{"formula": "Ta-Fe compound Ta3Fe2", "sg": "I4/mmm", "xc": "EAM (force field)", "shear modulus (Hill average) [GPa]": 35.14, "Young's modulus (Hill average) [GPa]": 97.10, "elastic constant C11 [GPa]": 141.3, "elastic constant C12 [GPa]": 131.3, "elastic constant C13 [GPa]": 122.1, "elastic constant C33 [GPa]": 218.2}